Calculated properties

(101) surface of α-cristobalite SiO2 with 4.9 NH2 groups per nm², band of the free N-H stretch of weakly hydrogen-bonded NH2 bonded to Hf and Si (one mode per cell) at the reacting site after the step N-H* + HfCl4 → N-HfCl3* + HCl, 1.6 nm² supercell | PBEsol (remark: not checked against measurements; one of several forms of this termination; the product may have lower forms; rough, from few k-points) | IIR per cell (in-plane, x + y) 36 km/mol
Si(111) slab bearing a single chemisorbed OH on every top-layer atom, band of the Si-O stretch of OH bonded to Si (the higher in wavenumber of 2 such; one mode per cell) at the reacting site before the step O-H* + HfCl4 → O-HfCl3* + HCl, 1.2 nm² supercell | PBEsol (remark: not checked against measurements; an idealized termination; rough, from few k-points) | IIR per cell (in-plane, x + y) 63 km/mol
hydroxylated monoclinic HfO2(-111) with terminal and bridging OH densities of 2.3 and 2.3 nm⁻² respectively, band of the bend of CH bonded to two C and Ru (mixed with the C-C stretch of CH bonded to two C and Ru; the 2nd highest in wavenumber of 4 such; 2 modes per cell) at the reacting site after the step O-H* + Ru(EtCp)(dmpd) → O-Ru(EtCp)* + Hdmpd (dmpd = 2,4-dimethylpentadienyl), 1.3 nm² supercell | r2SCAN+rVV10 (remark: not checked against measurements; the product may have lower forms) | IR intensity per cell from the dynamic dipole normal to the surface 0.3 km/mol
β-Si3N4(0001) with 6.0 NH2 and 6.0 NH per nm², band of the N-H stretch of hydrogen-bonded NH2 bonded to Si (the higher in wavenumber of 2 such; one mode per cell) at the reacting site before the step N-H* + N-Hf(NH2)3* → (N)2Hf(NH2)2* + NH3 (earlier: HfCl4 binds at N-H and loses Cl as HCl, then NH3 replaces the grafted group's Cl with NH2, releasing HCl (three times)), 1.5 nm² cell | r2SCAN+rVV10 (remark: not checked against measurements) | IR intensity per cell from the dynamic dipole normal to the surface 28 km/mol
hydroxylated α-Al2O3(0001), with 15.3 bridging OH per nm², band of the Ti-O stretch of O bonded to two Al and Ti (mixed with the Al-O stretch of O bonded to two Al and Ti; one mode per cell) at the reacting site after the step O-SiMe3* + TiCl4 → O-TiCl3* + SiMe3Cl (earlier: SiMe3(NMe2) binds at O-H and loses NMe2 as HNMe2), 1.4 nm² cell | rev-vdW-DF2 (remark: not checked against measurements; the product may have lower forms) | IR intensity per cell from the dynamic dipole normal to the surface 110 km/mol
amorphous InGaZnO4 with 6.9 OH per nm², band of the Ga-F stretch of F bonded to Ga and W (mixed with the Zn-O stretch of OH bonded to two Zn; one mode per cell) at the reacting site after the step O-H* + WF6 → O-WF5* + HF, 1.2 nm² cell | r2SCAN+rVV10 (remark: not checked against measurements; one small patch, and a learned potential made the glass; the product may have lower forms; less sure, as it couples to atoms that were held) | IR intensity per cell from the dynamic dipole normal to the surface 5.4 km/mol
clean Ru(0001), band of the antisymmetric deformation of CH3 bonded to N (2 modes per cell) at the reacting site after the step NMe2* → NMe* + CH3* (earlier: NMe2 is adsorbed alone), 1.0 nm² supercell | r2SCAN+rVV10 (remark: not checked against measurements; the product may have lower forms) | IR intensity per cell from the dynamic dipole normal to the surface 0.0 km/mol